crystal, system, functional, remark, result
amorphous In-Ga-Zn-O (In:Ga:Zn = 1:4:1), "O atom (bonded to 2 Ga at 1.83 to 1.88 Å), quenched structure 7, no defects", LAK on r2SCAN geometries, such values missed their lab check; a learned potential made the glass, C_Q(¹⁷O) 6.01 MHz
non-crystalline Ga-Zn oxide of metal composition Ga:Zn = 5:1, "O atom (bonded to 3 Ga and 1 Zn; 2.26 Å from the defect) at an O vacancy holding one H (charge -1; as H on metal; the missing O was bonded to 3 Ga; nearest metals Ga at 1.6 Å, Ga at 1.7 Å, Ga at 2.1 Å, Ga at 3.2 Å and Ga at 3.6 Å)", HSE06 on r2SCAN geometries, such values missed their lab check; a learned potential made the glass; metals trap two of the electrons, C_Q(¹⁷O) 4.63 MHz
non-crystalline In-Zn oxide of metal composition In:Zn = 2:1, "O atom (bonded to 4 In; 3.71 Å from the defect) at an O vacancy (charge +2; the missing O was bonded to 2 In and 2 Zn; nearest metals Zn at 2.1 Å, In at 2.4 Å, Zn at 2.5 Å, In at 2.7 Å and In at 3.2 Å)", r2SCAN meta-GGA, "such values missed their lab check; a learned potential made the glass; the sign means little, as η is near 1", C_Q(¹⁷O) 2.00 MHz; asymmetry parameter η of the electric field gradient tensor 0.92
amorphous In-Ga-Zn-O (In:Ga:Zn = 10:1:1), "O atom (bonded to 3 In at 2.03 to 2.17 Å), quenched structure 7, no defects", LAK on r2SCAN geometries, such values missed their lab check; a learned potential made the glass, C_Q(¹⁷O) 3.70 MHz
amorphous In-Ga-Zn-O (In:Ga:Zn = 2:3:1), "O atom (bonded to 2 In, 1 Ga and 1 Zn; 3.85 Å from the defect) at interstitial H (charge -1; as H on metal; nearest metals Zn at 1.7 Å, Ga at 2.0 Å, In at 2.2 Å, In at 2.3 Å and Zn at 2.9 Å)", LAK on r2SCAN geometries, "such values missed their lab check; a learned potential made the glass; usually not the lowest form at this charge; the sign means little, as η is near 1", C_Q(¹⁷O) 1.84 MHz
non-crystalline In-Ga oxide of metal composition In:Ga = 1:1, "O atom (bonded to 1 In and 2 Ga at 1.85 to 2.15 Å), quenched structure 6, no defects", LAK on r2SCAN geometries, such values missed their lab check; a learned potential made the glass, C_Q(¹⁷O) 4.67 MHz
amorphous Ga2O3, "O atom (bonded to 3 Ga; 2.62 Å from the defect) at an O vacancy holding two H (charge 0; as two H on metals; the missing O was bonded to 3 Ga; nearest metals Ga at 1.7 Å, Ga at 2.1 Å, Ga at 2.9 Å, Ga at 3.2 Å and Ga at 3.5 Å)", LAK on r2SCAN geometries, such values missed their lab check; a learned potential made the glass, C_Q(¹⁷O) 4.98 MHz
non-crystalline Ga-Zn oxide of metal composition Ga:Zn = 2:1, "O atom (of a hydroxyl; neighbours Ga at 1.93 Å (which has 4 O), Ga at 1.95 Å (4 O); H at 0.973 Å; 0.97 Å from the defect) at an O vacancy with two H 3.4 and 5.8 Å away (charge +2; as one H on metal and a hydroxyl; the missing O was bonded to 2 Ga and 1 Zn; the metals nearest to the vacant site are Ga at 1.7 Å, Ga at 2.0 Å, Zn at 2.2 Å, Ga at 3.3 Å and Zn at 3.4 Å)", LAK on r2SCAN geometries, such values missed their lab check; a learned potential made the glass; includes a lasting rearrangement of the glass, C_Q(¹⁷O) 6.97 MHz; asymmetry parameter η of the electric field gradient tensor 0.88
non-crystalline In-Ga oxide of metal composition In:Ga = 1:5, "O atom (bonded to 3 Ga at 1.82 to 1.92 Å) (the lower in coupling of 2 such), quenched structure 8, no defects", r2SCAN with semicore states, such values missed their lab check; a learned potential made the glass, C_Q(¹⁷O) 4.91 MHz
amorphous In-Ga-Zn-O (In:Ga:Zn = 3:2:1), "O atom (bonded to 3 In and 1 Zn; 3.93 Å from the defect) at an O vacancy with one H 2.3 Å away (charge -1; as H on metal; the missing O was bonded to 2 In and 2 Ga; the metals nearest to the vacant site are In at 1.8 Å, Ga at 2.2 Å, In at 2.4 Å, Ga at 2.4 Å and In at 2.8 Å)", r2SCAN meta-GGA, "such values missed their lab check; a learned potential made the glass; metals trap two of the electrons, and in HSE06 such forms are almost never as stable as charge +1", C_Q(¹⁷O) 1.50 MHz; asymmetry parameter η of the electric field gradient tensor 0.52
amorphous In-Ga-Zn-O (In:Ga:Zn = 1:2:1), "O atom (bonded to 2 In, 1 Ga and 1 Zn; 2.91 Å from the defect) at an O vacancy holding one H (charge -1; as H on metal; the missing O was bonded to 1 In and 2 Zn; nearest metals Zn at 1.7 Å, Zn at 1.9 Å, In at 2.3 Å, Ga at 3.3 Å and Ga at 3.7 Å)", r2SCAN meta-GGA, "such values missed their lab check; a learned potential made the glass; metals trap two of the electrons, and in HSE06 such forms are almost never as stable as charge +1", C_Q(¹⁷O) 1.90 MHz; asymmetry parameter η of the electric field gradient tensor 0.68
non-crystalline Ga-Zn oxide of metal composition Ga:Zn = 1:2, "O atom (bonded to 1 Ga and 3 Zn; 3.09 Å from the defect) at an O vacancy holding two H (charge +2; as one H on metal and a hydroxyl; the missing O was bonded to 4 Zn; nearest metals Zn at 1.8 Å, Zn at 1.9 Å, Zn at 2.1 Å, Zn at 2.4 Å and Zn at 3.4 Å)", HSE06 on r2SCAN geometries, such values missed their lab check; a learned potential made the glass, C_Q(¹⁷O) 2.17 MHz
non-crystalline In-Zn oxide of metal composition In:Zn = 1:2, "O atom (bonded to 4 Zn; 3.47 Å from the defect) at an O vacancy (charge 0; the missing O was bonded to 3 Zn; nearest metals Zn at 1.5 Å, Zn at 1.7 Å, Zn at 1.7 Å, Zn at 2.9 Å and Zn at 3.2 Å)", HSE06 on r2SCAN geometries, such values missed their lab check; a learned potential made the glass, C_Q(¹⁷O) 2.23 MHz
non-crystalline In-Ga oxide of metal composition In:Ga = 1:2, "O atom (of a hydroxyl; neighbours Ga at 1.93 Å (which has 5 O), In at 2.41 Å (7 O); H at 0.971 Å; 0.97 Å from the defect) at interstitial H (charge +1; as a hydroxyl; nearest metals Ga at 2.3 Å, In at 2.7 Å, Ga at 3.1 Å, In at 3.3 Å and Ga at 3.3 Å)", LAK on r2SCAN geometries, "such values missed their lab check; a learned potential made the glass; the sign means little, as η is near 1", C_Q(¹⁷O) -6.57 MHz; asymmetry parameter η of the electric field gradient tensor 0.86
non-crystalline Ga-Zn oxide of metal composition Ga:Zn = 1:1, "O atom (bonded to 2 Ga and 2 Zn; 3.21 Å from the defect) at an O vacancy (charge +2; the missing O was bonded to 1 Ga and 2 Zn; nearest metals Ga at 2.3 Å, Zn at 2.4 Å, Zn at 2.9 Å, Ga at 2.9 Å and Ga at 3.1 Å)", HSE06 on r2SCAN geometries, such values missed their lab check; a learned potential made the glass, C_Q(¹⁷O) 3.49 MHz
non-crystalline In-Ga oxide of metal composition In:Ga = 2:1, "O atom (neighbours Ga at 1.86 Å (which has 3 O), In at 2.06 Å (5 O), In at 2.11 Å (5 O); 2.39 Å from the defect) at an O vacancy (charge 0; the missing O was bonded to 2 In and 1 Ga; nearest metals Ga at 1.6 Å, In at 1.9 Å, In at 2.6 Å, Ga at 3.1 Å and In at 3.6 Å)", HSE06 on r2SCAN geometries, such values missed their lab check; a learned potential made the glass, C_Q(¹⁷O) 6.54 MHz; asymmetry parameter η of the electric field gradient tensor 0.44
non-crystalline In-Zn oxide of metal composition In:Zn = 1:3, "O atom (bonded to 1 In and 3 Zn at 1.97 to 2.13 Å), quenched structure 6, no defects", LAK on r2SCAN geometries, such values missed their lab check; a learned potential made the glass, C_Q(¹⁷O) 1.98 MHz
amorphous In-Zn oxide (In:Zn = 1:1), "O atom (bonded to 1 In and 3 Zn at 1.96 to 2.11 Å), defect-free, quenched sample 6", LAK on r2SCAN geometries, such values missed their lab check; a learned potential made the glass, C_Q(¹⁷O) 1.79 MHz